Formula; System; Method; Remark; Result
CH3C(O)O adsorbed on Ru(10-11); -; rev-vdW-DF2; -; "smallest bond length between O of the adsorbate and Ru of the surface 2.06 Å; r_max(C–H), adsorbate-internal bonds 1.10 Å; intra-adsorbate C–C bond length 1.50 Å; C-O bond length of the adsorbed species 1.27 Å"
EtOH adsorbed on bare RuO2(110); associative (non-dissociative) adsorption at 0.85 nm⁻²; rev-vdW-DF2; -; shortest O_ads–Ru_surf bond distance 2.14 Å
H2O2 on an initially clean (110) surface of RuAl; associative (non-dissociative) adsorption at 1.00 nm⁻²; r²SCAN+rVV10; at best metastable, as a reacted form is lower in r2SCAN+rVV10; "shortest O_ads–Ru_surf bond distance 2.22 Å; largest change in O-O bond length on adsorption 0.024 Å; largest adsorption-induced change in O-H bond length 0.018 Å"